single manganese adatom at a close-packed step of Cu(100) by transition-state theory on RPBE with r²SCAN+rVV10's prefactor (remark: the same calculation in r2SCAN+rVV10 missed its lab check on barriers) → terrace hopping rate per path at 25 °C 240000 s⁻¹, terrace hopping rate per path at 100 °C 6.6e+06 s⁻¹, terrace hopping rate per path at 250 °C 2.9e+08 s⁻¹, terrace hopping rate per path at 400 °C 2.3e+09 s⁻¹